First-principles data

When Au15Pt (space group P-6m2) is calculated with GGA-PBEsol, the B_0 is 178 GPa.
We ran SevenNet-0 (machine-learned potential) on Ti3C2N (space group Immm) and found that its B_0 is 278 GPa.
We ran SevenNet-l3i5 (machine-learned potential) on Rh5Ta4Mg (space group P4/mmm) and found that its B_0 is 189 GPa.
We ran PET-OMat-S (machine-learned potential) on Sr3Au2Sn (space group P4/mmm) and found that its B_0 is 34 GPa.
When CuNiSr2 (space group P6_3/mmc) is calculated with PET-OMat-S (machine-learned potential), the B_0 is 28 GPa.
We ran r²SCAN on LaSi (space group Cmcm) and found that its B_0 is 67 GPa.
When Zr3VMo2Ge4 (space group Amm2) is calculated with r²SCAN, the B_0 is 166 GPa.
When PdCo6 (space group I4/mmm) is calculated with GGA-PBEsol, the B_0 is 233 GPa.
We ran PET-OMAD-S (machine-learned potential) on Cs4BeAsP (space group R3m) and found that its B_0 is 15 GPa.
We ran rVV10 on InAlSe3 (space group R3m) and found that its B_0 is 36 GPa.
When Zn4Cd2STe5 (space group Cm) is calculated with PET-OMat-S (machine-learned potential), the B_0 is 42 GPa.
We ran BEEF-vdW on Sb4Se4TeS (space group C2/m) and found that its B_0 is 16 GPa.
We ran GGA-PBEsol on CuCo5Ti4 (space group P4/mmm) and found that its B_0 is 197 GPa.
When InAuHf (space group I4/mmm) is calculated with GGA-PBEsol, the B_0 is 102 GPa.
We ran GGA-PBEsol on VNb2HfC4 (space group I4/mmm) and found that its B_0 is 298 GPa.
When Pt2Zr2HfSe10 (space group C2/m) is calculated with PET-MAD-S 1.6+D3(BJ) (machine-learned potential), the B_0 is 32 GPa.
When SnTiZr2Te8 (space group P2/m) is calculated with rVV10, the B_0 is 30 GPa.
When Na2CN2 (space group C2/m) is calculated with SevenNet-0 (machine-learned potential) (remark: doubtful), the B_0 is 43 GPa.
We ran EAM (force field) on Cu4AuPd5 (space group Amm2) (remark: doubtful: it relaxed to a cell whose proportions differ from the given one's by over 8%) and found that its B_0 is 154 GPa.
When Ga4InAu3Ca2 (space group P-4m2) is calculated with GGA-PBEsol, the B_0 is 78 GPa.
We ran GGA-PBEsol on Mo2V2Si7Ge (space group Cm) and found that its B_0 is 197 GPa.
When Mg2B (space group P-3m1) is calculated with GGA-PBEsol, the B_0 is 66 GPa.
When TiCuCsSe3 (space group P2_1/m) is calculated with GGA-PBEsol, the B_0 is 35 GPa.
We ran GGA-PBEsol on Pd2Cs4TeSe3 (space group Pm) and found that its B_0 is 26 GPa.